First-principles data

* Ba5 Hf4 K1 O18 Os1 Tc1 in P2/m: DFT (r2SCAN) shear modulus 106 GPa, Young's modulus 264 GPa
* BaPtI4 in I4/mcm: hybrid DFT (HSE06) calculated band gap 2.0 eV